When cubic PtSbSe [No. 198] is calculated with WC, the calculated VBM–CBM gap is 0.00 eV.

We ran HSE06 on C18H19F2FeN6O3S2 [Cc] and found that its calculated VBM–CBM gap is 1.88 eV.

We ran HSE06 on monoclinic SnRb2SeTe [No. 11] and found that its calculated VBM–CBM gap is 1.27 eV.

We ran r2SCAN on TiV5Cr2 [I4/mmm] and found that its calculated VBM–CBM gap is 0.00 eV.

When monoclinic Ge3Sn3Si2 [No. 8] (under biaxial strain of +0.5% in the (001) plane) is calculated with HSE06, the calculated VBM–CBM gap is 0.69 eV.

We ran HSE06 on Rb2SrZn2S4 [C2/m] (on the lattice of Rb2CaZn2S4) and found that its calculated VBM–CBM gap is 3.47 eV.

We ran r2SCAN+rVV10 on rhombohedral C6H18Cr2N12 [No. 148] (+1.6% strain applied along the [1-100] axis) and found that its calculated VBM–CBM gap is 2.88 eV.

When Cs2ZrI6 [Fm-3m] (on the lattice of Cs2UI6) is calculated with r2SCAN, the calculated VBM–CBM gap is 2.16 eV.

We ran HSE06 on monoclinic RuCuAg2Co2 [No. 12] and found that its calculated VBM–CBM gap is 0.00 eV.

We ran r2SCANh on MgLi2SnS4 [P-42m] and found that its calculated VBM–CBM gap is 2.95 eV.

We ran HSE06 on monoclinic TiPbGeO5 [No. 15] (under an applied pressure of 8 GPa) and found that its calculated VBM–CBM gap is 2.93 eV.

We ran PBEsol+SOC on tetragonal europium hydride chloride [No. 129] and found that its calculated VBM–CBM gap is 0.00 eV.